| Compound | Symmetry | Case | Method | Remark | Transverse orbital magnetoresistance Δρ/ρ at Bλ = 100 T nm (averaged over three axes) [%] | Transverse orbital magnetoresistance Δρ/ρ at Bλ = 1000 T nm (averaged over three axes) [%] | Orbital contribution to the longitudinal magnetoresistance at Bλ = 100 T nm, averaged over x, y and z [%] | Orbital contribution to the longitudinal magnetoresistance at Bλ = 1000 T nm, averaged over x, y and z [%] |
|---|---|---|---|---|---|---|---|---|
| BaZn2Si2 | I4/mmm, tetragonal | r2SCAN-optimized geometry | r2SCAN + spin-orbit coupling + Boltzmann transport with a constant mean free path | not checked against measurements | 3.5 | 69 | 2.0 | 25 |
| γ''-NbNi3 | - | r2SCAN-optimized geometry | PBEsol + Boltzmann transport with a constant mean free path | not checked against measurements | 0.20 | 13 | 0.16 | 11 |